Simulation summary

ligand dissociation step CpAl(CH3CH(CH2)CH3) → Al(CH3CH(CH2)CH3) + Cp on RuAl(110) (Al/Ru-terminated, all species adsorbed) by optB88-vdW//rev-vdW-DF2 (remark: this method puts whole depositions too far uphill; an adsorbate's ring lies on the surface, and has nearly left its metal) => reaction energy at infinite separation of the adsorbed species -0.36 eV
low-density amorphous SiO2, reaction Si-O + H2 → Si-H + H-O of one molecule with one Si-O bond, for one 1.64 Å Si–O bond selected for low product energy, attacked Si coordinated by 4 O, leaving O by 2 Si, Si–O–Si angle 134° by rev-vdW-DF2 on r2SCAN+rVV10 geometries (remark: the same calculation in r2SCAN+rVV10 missed its lab check on reaction energies; the glass is a bond-switching model) => product-state energy with the free molecule plus empty glass as the zero of energy (negative = more stable) 0.55 eV
conversion of adsorbed CH3C(O)2CHC(CH)O and adsorbed oxygen into adsorbed CH3C(O)2CHC(C)O and adsorbed OH on Rh(100) by RPBE//rev-vdW-DF2 (remark: not checked against measurements) => reaction energy at infinite separation of the adsorbed species -0.29 eV
elementary step CH3CH2OH* → CH3CHOH* + H* on (CH3)3CN-covered Mo(110) with 2.9 preadsorbed (CH3)3CN per nm², periodic surface cell of 1.75 square nanometres by r2SCAN+rVV10//rev-vdW-DF2 (remark: not checked against measurements) => reaction energy at infinite separation of the adsorbed species -0.59 eV
the reaction SiCH3* → CH3* + Si* on Mo/Si-terminated tetragonal MoSi2(110) by r2SCAN+rVV10//rev-vdW-DF2 (remark: not checked against measurements) => reaction energy at infinite separation of the adsorbed species 0.52 eV
reaction Ir(cod)(Cp)* + O* → Ir(cyclo[CCH2CH2CHCHCH2CH2CH])(Cp)* + OH* on Ir(100), cod: 1,5-cyclooctadiene by r2SCAN+rVV10//rev-vdW-DF2 (remark: this method puts whole depositions too far uphill; an adsorbate's ring lies on the surface, and has nearly left its metal) => reaction energy at infinite separation of the adsorbed species -3.71 eV
the reaction CH2CH* → C2H2* + H* on Co/Si-terminated CoSi2(110) by RPBE//rev-vdW-DF2 (remark: not checked against measurements) => reaction energy at infinite separation of the adsorbed species 0.22 eV
the reaction Zr(CH3C(CH2)CH3)CpCl2* → ZrCpCl2* + CH3C(CH2)CH3* on Al-terminated D023-ZrAl3(110) by r2SCAN+rVV10//rev-vdW-DF2 (remark: this method puts whole depositions too far uphill; a bond is so stretched that an adsorbate may be little more than its pieces) => reaction energy at infinite separation of the adsorbed species -0.82 eV